Simulation summary

[PBEsol] TiGeSb (#129), (100) slab, 9.2-Å-thick slab: surface energy γ = 1.48 J m-2
[PBE] NiCu (#187), (11-20) slab, 3.7-Å-thick slab: surface energy γ = 1.96 J m-2